Simulation summary

We ran r2SCAN on Gd3FeAlS7 (P63) and found that its mean phonon frequency (Gd) is 97 cm-1, its mean phonon frequency (Fe) is 135 cm-1, its mean phonon frequency (Al) is 341 cm-1 and its mean phonon frequency (S) is 239 cm-1.

We ran r2SCAN+U on La3FeO6 (Cmc21) and found that its mean phonon frequency (La) is 138 cm-1, its mean phonon frequency (Fe) is 271 cm-1 and its mean phonon frequency (O) is 362 cm-1.